| crystal | space group | functional | result |
|---|---|---|---|
| C4H8N2O2 | Pbca | r²SCAN+rVV10 | magnitude of e²qQ/h at the N site 3.15 MHz; highest-frequency N NQR line 2.70 MHz |
| Sr3Ag2Sc2O5S2 | I4/mmm | DFT-r2SCAN | B/G ratio 1.92; compressional wave velocity 5.53 km s⁻¹; shear-wave speed cs 3.07 km s⁻¹; mean acoustic wave velocity 3.42 km s⁻¹; Debye temp. 400 K; minimum lattice contribution to the thermal conductivity 1.0 W m-1 K-1 |